* BaAgZnP2 (space group I-4m2): r²SCAN density 5.68 g cm⁻³, atomisation energy per atom 3.22 eV atom⁻¹, DOS at the Fermi level 0.40 per eV per atom
* V4NiP (space group P4/mcc): r²SCAN largest site-resolved magnetic moment 0.39 μB, μ_0M_s 0.30 T, Fermi-level spin polarization magnitude 20 %, energy advantage of parallel spin alignment over the best alternative arrangement 3 meV per magnetic atom
* antiperovskite Ba3PbN, ISPIN = 1: PBE calculated band-gap energy 0.00 eV
* Ba2 F12 Rb2 V3 (space group R-3m): r2SCAN+U volume per atom 15.6 Å^3/atom
* Mo1 N2 Ta1 (space group Pmmn): r²SCAN net magnetic moment μ 0.00 μB/atom
* Ba2MnSiO6 (space group C2/c): r2SCAN+U heat of formation -2.86 eV atom⁻¹
* Be4 Co1 Re1 (space group F-43m): PBE net magnetic moment μ 0.19 μB/atom
* Be1 Eu3 N2 O1 (space group P4/mmm): r²SCAN heat of formation -1.66 eV atom⁻¹
* ScHf2TiTe2 (space group C2/m): r2SCAN+rVV10 density 8.26 g cm⁻³, energy above the convex hull of competing phases 79 meV per atom, atomisation energy per atom 5.27 eV atom⁻¹, DOS at the Fermi level 0.76 per eV per atom
* Co1 La1 Mn1 O6 Sr1 (space group Cm): r2SCAN+U volume per atom 11.5 Å^3/atom
* K2MnP2O7 (space group P1): r2SCAN+U calculated minimum vertical gap between the valence and conduction bands 4.12 eV
* Ta6OsC3 (space group P63/mmc): PBE density 15.59 g cm⁻³, energy above the convex hull of competing phases 33 meV per atom, atomisation energy per atom 8.60 eV atom⁻¹, DOS at the Fermi level 0.39 per eV per atom
* Be2 N2 Ra1 (space group I4/mcm): HSE06 calculated minimum vertical gap between the valence and conduction bands 1.83 eV, density 6.41 g cm⁻³, energy above the convex hull of competing phases -78 meV per atom
* Bi1 Ra2 Te1 (space group C2/m): HSE06 calculated band-gap energy 0.47 eV
* ZrCl3 (space group P-1): r2SCAN+rVV10 heat of formation -2.08 eV atom⁻¹ [experimental value: ZrCl3 (phase not stated): formation enthalpy -178.6 kcal/mol, or -1.936 eV/atom (298 K)]
* Sc3Ni2Al3Ge (space group P-6): r²SCAN rigidity modulus 61 GPa, tensile modulus 155 GPa
* B2 Ni2 Y1 (space group C2/c), ISPIN = 1: r²SCAN density 6.30 g cm⁻³, atomisation energy per atom 5.76 eV atom⁻¹, DOS at the Fermi level 0.439 per eV per atom
* ZnAl2O4 spinel: r²SCAN rigidity modulus 110 GPa, tensile modulus 281 GPa [experimental value: shear modulus 95.1 GPa (gahnite, Voigt-Reuss-Hill average, Brillouin scattering), Young's modulus 242 GPa (spinel, ceramic, fully dense)]
* Pb2CdO2Cl2 (space group C2/m): HSE06 heat of formation -1.22 eV atom⁻¹
* InSeBr (space group R3m): r2SCAN+rVV10 volume per atom 28.4 Å^3/atom
* Ca1 Ni1 O3 (space group Pnma): r2SCAN+U volume per atom 11.0 Å^3/atom
* Pt3BrCl5 (space group C2): rev-vdW-DF2 net magnetic moment μ 0.00 μB/atom
* Cu1 Nb1 O3 (space group C2/m): PBE heat of formation -1.96 eV atom⁻¹
* Ba2 Co1 Mg1 O6 (space group Fm-3m): HSE06 calculated minimum vertical gap between the valence and conduction bands 0.30 eV
* Cu2 Mg4 O8 Ti1 (space group I4/mmm): r2SCAN+rVV10 volume per atom 9.8 Å^3/atom
* Cu1 In1 Y1 (space group P-62m): PBE calculated band-gap energy 0.00 eV
* Bi1 Ca1 Cs1 (space group P4/nmm), start: r²SCAN: GW (G0W0@r2SCAN) calculated band-gap energy 2.07 eV
* Ga1 Mo2 O8 Rb1 (space group P-3): r²SCAN rigidity modulus 19.4 GPa, tensile modulus 42 GPa
* B1 CsF: AFQMC on cohesion (with the RPA's size correction) AFQMC cohesive energy 3.72 eV atom⁻¹, relative correlation contribution to the cohesive energy 34 % [experimental value: cohesive energy 171.5 kcal/mol]
* K2 Rh1 Te2 (space group Immm): r2SCAN+rVV10 density 4.57 g cm⁻³, energy above the convex hull of competing phases 122 meV per atom, atomisation energy per atom 3.29 eV atom⁻¹, DOS at the Fermi level 0.24 per eV per atom
* Au1 In1 Se4 Si1 (space group C2/c): r2SCAN+rVV10 density 5.80 g cm⁻³, energy above the convex hull of competing phases 57 meV per atom, atomisation energy per atom 3.57 eV atom⁻¹
* F4 Ni1 V1 (space group Cmmm): r2SCAN+U net magnetic moment μ 0.17 μB/atom